DFT results

| Formula | Case | Method | Remark | E_seg at the most favorable segregation site, relative to a substitutional site in bulk Cu (negative if bound) [eV] |
|---|---|---|---|---|
| fcc Cu Σ11 (113)[1-10] symmetric tilt grain boundary containing Bi solute | 0.85 nm² per solute atom | PBEsol | the same calculation in r2SCAN missed its lab check | -0.60 |